DFT results

| compound | functional | remark | result |
|---|---|---|---|
| non-crystalline Al2O3-SiO2 (34.2 mol% Al2O3, balance SiO2) | r²SCAN+rVV10 | a learned potential made the glass; this method failed its lab check; its conductivities tend to be low | 600 K thermal conductivity by the Allen-Feldman (AF) method 1.27 W/m-K |
| non-crystalline Se47Sb42As11 | r²SCAN+rVV10 | a learned potential made the glass; this method failed its lab check; its conductivities tend to be low | 100 K thermal conductivity by the Allen-Feldman (AF) method 0.156 W/m-K; 150 K thermal conductivity by the Allen-Feldman (AF) method 0.166 W/m-K; 200 K thermal conductivity by the Allen-Feldman (AF) method 0.170 W/m-K; 250 K thermal conductivity by the Allen-Feldman (AF) method 0.172 W/m-K; 400 K thermal conductivity by the Allen-Feldman (AF) method 0.174 W/m-K; 500 K thermal conductivity by the Allen-Feldman (AF) method 0.175 W/m-K |
| amorphous Sn62Al38 oxide | r²SCAN+rVV10 | a learned potential made the glass; this method failed its lab check; its conductivities tend to be low | 100 K thermal conductivity by the Allen-Feldman (AF) method 0.416 W/m-K; 150 K thermal conductivity by the Allen-Feldman (AF) method 0.588 W/m-K; 200 K thermal conductivity by the Allen-Feldman (AF) method 0.715 W/m-K; 250 K thermal conductivity by the Allen-Feldman (AF) method 0.808 W/m-K; 400 K thermal conductivity by the Allen-Feldman (AF) method 0.959 W/m-K; 500 K thermal conductivity by the Allen-Feldman (AF) method 1.01 W/m-K |
| non-crystalline Si0.91C0.09 (2.411 g/cm3) | r²SCAN+rVV10 | a learned potential made the glass; this method failed its lab check; its conductivities tend to be low | 100 K thermal conductivity by the Allen-Feldman (AF) method 0.430 W/m-K; 150 K thermal conductivity by the Allen-Feldman (AF) method 0.575 W/m-K; 200 K thermal conductivity by the Allen-Feldman (AF) method 0.659 W/m-K; 250 K thermal conductivity by the Allen-Feldman (AF) method 0.709 W/m-K; 400 K thermal conductivity by the Allen-Feldman (AF) method 0.774 W/m-K; 500 K thermal conductivity by the Allen-Feldman (AF) method 0.792 W/m-K |
| amorphous Hf48Sr22La20Ba10 oxide | r²SCAN+rVV10 | a learned potential made the glass; this method failed its lab check; its conductivities tend to be low | 100 K thermal conductivity by the Allen-Feldman (AF) method 0.382 W/m-K; 150 K thermal conductivity by the Allen-Feldman (AF) method 0.496 W/m-K; 200 K thermal conductivity by the Allen-Feldman (AF) method 0.575 W/m-K; 250 K thermal conductivity by the Allen-Feldman (AF) method 0.630 W/m-K; 400 K thermal conductivity by the Allen-Feldman (AF) method 0.713 W/m-K; 500 K thermal conductivity by the Allen-Feldman (AF) method 0.737 W/m-K |
| non-crystalline Si0.52Al0.35Y0.13O1.39N0.25 | r²SCAN+rVV10 | a learned potential made the glass; this method failed its lab check; its conductivities tend to be low | 100 K thermal conductivity by the Allen-Feldman (AF) method 0.449 W/m-K; 150 K thermal conductivity by the Allen-Feldman (AF) method 0.659 W/m-K; 200 K thermal conductivity by the Allen-Feldman (AF) method 0.811 W/m-K; 250 K thermal conductivity by the Allen-Feldman (AF) method 0.922 W/m-K; 400 K thermal conductivity by the Allen-Feldman (AF) method 1.11 W/m-K; 500 K thermal conductivity by the Allen-Feldman (AF) method 1.18 W/m-K |
| non-crystalline Al2O3-TiO2-SrO (28.1 mol% TiO2 and 23.7 mol% SrO, balance Al2O3) | r²SCAN+rVV10 | a learned potential made the glass; this method failed its lab check; its conductivities tend to be low | 100 K thermal conductivity by the Allen-Feldman (AF) method 0.471 W/m-K; 150 K thermal conductivity by the Allen-Feldman (AF) method 0.702 W/m-K; 200 K thermal conductivity by the Allen-Feldman (AF) method 0.873 W/m-K; 250 K thermal conductivity by the Allen-Feldman (AF) method 0.999 W/m-K; 400 K thermal conductivity by the Allen-Feldman (AF) method 1.21 W/m-K; 500 K thermal conductivity by the Allen-Feldman (AF) method 1.28 W/m-K |
| non-crystalline Hf0.48Y0.2Al0.17La0.15O0.7N0.7 | r²SCAN+rVV10 | a learned potential made the glass; this method failed its lab check; its conductivities tend to be low | 100 K thermal conductivity by the Allen-Feldman (AF) method 0.376 W/m-K; 150 K thermal conductivity by the Allen-Feldman (AF) method 0.503 W/m-K; 200 K thermal conductivity by the Allen-Feldman (AF) method 0.600 W/m-K; 250 K thermal conductivity by the Allen-Feldman (AF) method 0.672 W/m-K; 400 K thermal conductivity by the Allen-Feldman (AF) method 0.788 W/m-K; 500 K thermal conductivity by the Allen-Feldman (AF) method 0.824 W/m-K |
| non-crystalline Ta2O5-La2O3-Nb2O5-TiO2 (27.5 mol% La2O3, 16.5 mol% TiO2 and 10.1 mol% Nb2O5, balance Ta2O5) | r²SCAN+rVV10 | a learned potential made the glass; this method failed its lab check; its conductivities tend to be low | 100 K thermal conductivity by the Allen-Feldman (AF) method 0.363 W/m-K; 150 K thermal conductivity by the Allen-Feldman (AF) method 0.487 W/m-K; 200 K thermal conductivity by the Allen-Feldman (AF) method 0.577 W/m-K; 250 K thermal conductivity by the Allen-Feldman (AF) method 0.642 W/m-K; 400 K thermal conductivity by the Allen-Feldman (AF) method 0.750 W/m-K; 500 K thermal conductivity by the Allen-Feldman (AF) method 0.785 W/m-K |
| non-crystalline Se50Ge36Si14 | r²SCAN+rVV10 | a learned potential made the glass; this method failed its lab check; its conductivities tend to be low | 600 K thermal conductivity by the Allen-Feldman (AF) method 0.189 W/m-K |
| amorphous Ge35Se48Te17 | r²SCAN+rVV10 | a learned potential made the glass; this method failed its lab check; its conductivities tend to be low | 100 K thermal conductivity by the Allen-Feldman (AF) method 0.137 W/m-K; 150 K thermal conductivity by the Allen-Feldman (AF) method 0.146 W/m-K; 200 K thermal conductivity by the Allen-Feldman (AF) method 0.150 W/m-K; 250 K thermal conductivity by the Allen-Feldman (AF) method 0.151 W/m-K; 400 K thermal conductivity by the Allen-Feldman (AF) method 0.154 W/m-K; 500 K thermal conductivity by the Allen-Feldman (AF) method 0.154 W/m-K |
| non-crystalline Ti0.62Zr0.38O2 | r²SCAN+rVV10 | a learned potential made the glass; this method failed its lab check; its conductivities tend to be low | 600 K thermal conductivity by the Allen-Feldman (AF) method 1.34 W/m-K |